Calculated properties

hydroxylated w-ZnO(0001) with a bridging OH coverage of 5.6 nm⁻², surface Zn atom (bonded to 3 O, and to Cl of the adsorbate; 1.3 Å below the adsorbate-free surface's top heavy atom) beside intact adsorbed AlCl3, surface coverage 0.92 nm⁻²
functional: PBEsol ΔSCF on r²SCAN+rVV10 geometries
remark: its lab check passed, but had no case like this; the slab has an unscreened polarization field; partly dissociated, with a bond stretched by over 18%; the slab's own field lowers the top's lines by roughly 0.2 eV against the substrate's; at best metastable, as a reacted form is lower; a bond of the surface opens
ΔE$_{B}$(Zn 2p3/2) relative to the substrate line: 0.46 eV

bare InAs(110), Zn atom (in C2H5Zn; bonded to C, and to As of the surface) of the adsorbed product of the step ZnEt2 → ZnEt* + Et*, coverage 0.64 per nm²
functional: PBEsol ΔSCF on r²SCAN+rVV10 geometries
remark: not checked against measurements; the product may have lower forms
ΔE$_{B}$(Zn 2p3/2) relative to Zn bonded to 2 C in gas-phase DEZ: -1.26 eV

bare β-Ga2O3(010), Zn atom (in C2H5Zn; bonded to C, and to 2 O and Ga of the surface) of reacted ZnEt2 (split into C2H5Zn (on Ga and O) and C2H5 (on Ga)), coverage 0.73 per nm²
functional: PBEsol ΔSCF on r²SCAN+rVV10 geometries
remark: not checked against measurements; the surface is metastable, as it has a lower form; other products may be lower
ΔE$_{B}$(Zn 2p3/2) relative to Zn bonded to 2 C in gas-phase DEZ: 0.14 eV

pristine surface of amorphous Al$_{2}$O$_{3}$, Zn atom (bonded to 2 C, and to O and Al of the surface) of intact adsorbed ZnEt2, surface coverage 0.90 nm⁻²
functional: r²SCAN ΔSCF on r²SCAN+rVV10 geometries
remark: not checked against measurements; one small patch, and a learned potential made the glass; at best metastable, as a reacted form is lower; a bond of the surface opens
ΔE$_{B}$(Zn 2p3/2) relative to Zn bonded to 2 C in gas-phase DEZ: -0.92 eV
initial-state part of the Zn 2p3/2 shift (relative to Zn bonded to 2 C in gaseous ZnEt2): -0.18 eV
final-state (screening) part of the Zn 2p3/2 shift (relative to Zn bonded to 2 C in gaseous ZnEt2): -0.74 eV

amorphous SiO$_{2}$ with a surface OH density of 4.1 nm⁻², Zn atom (bonded to 2 O of the surface) of the adsorbed product of the step O-H* + O-Zn(OH)* → (O)2Zn* + H2O (earlier: ZnMe2 binds at O-H and loses Me as CH4, then H2O replaces the grafted group's Me with OH, releasing CH4), surface coverage 0.69 nm⁻²
functional: PBEsol ΔSCF on r²SCAN+rVV10 geometries
remark: not checked against measurements; one small patch, and a learned potential made the glass; the surface is metastable, as it has a lower form; the product may have lower forms
core-level Zn 2p3/2 binding-energy shift (relative to Zn bonded to 2 C in gaseous ZnMe2): 0.25 eV

bare zinc-blende ZnS(110), surface Zn atom (bonded to 3 S, and to O of the adsorbate; 0.3 Å below the adsorbate-free surface's top heavy atom) beside intact adsorbed MeOH, coverage 0.82 per nm²
functional: PBEsol ΔSCF on r²SCAN+rVV10 geometries
remark: its lab check passed, but had no case like this
ΔE$_{B}$(Zn 2p3/2) relative to the substrate line: -0.15 eV

bare Co(0001), Zn atom (bonded to 3 Co of the surface) of the adsorbed product of the step ZnEt* → Zn* + Et* (earlier: ZnEt2 dissociates at its bond to Et), coverage 1.19 per nm²
functional: PBEsol ΔSCF on r²SCAN+rVV10 geometries
remark: not checked against measurements; the product may have lower forms
work-function-corrected Zn 2p3/2 core-level shift relative to Zn bonded to 2 C in gaseous ZnEt2 (adsorbate-free surface Φ added): -1.99 eV